First-principles data

- Ir<sub>2</sub>MnZr<sub>3</sub> (space group Cmmm): r2SCAN resistivity times mean free path along worst axis 12.4 ×10⁻¹⁶ Ω m², spin polarisation of current 26 %
- Pd<sub>2</sub>Zr<sub>2</sub>Sc (space group P4/mbm): r2SCAN resistivity times mean free path along worst axis 19.9 ×10⁻¹⁶ Ω m²
- Co<sub>2</sub>La<sub>3</sub>Ge<sub>7</sub> (space group Cmmm): r2SCAN resistivity times mean free path along worst axis 48.9 ×10⁻¹⁶ Ω m², spin polarisation of current 16 %
- PbAu<sub>5</sub>K<sub>3</sub> (space group Imma): r2SCAN resistivity times mean free path along worst axis 87.2 ×10⁻¹⁶ Ω m²
- ZrFeIn5 (space group P4/mmm): r2SCAN resistivity times mean free path along worst axis 24.8 ×10⁻¹⁶ Ω m²
- Au<sub>2</sub>La<sub>3</sub> (space group C2/m): r2SCAN resistivity times mean free path along worst axis 23.0 ×10⁻¹⁶ Ω m²
- CuFe<sub>3</sub>Zr<sub>2</sub> (space group P6<sub>3</sub>/mmc): r2SCAN resistivity times mean free path along worst axis 25.1 ×10⁻¹⁶ Ω m²
- In<sub>2</sub>TlZr<sub>3</sub> (space group P4/mmm): r2SCAN resistivity times mean free path along worst axis 25.2 ×10⁻¹⁶ Ω m²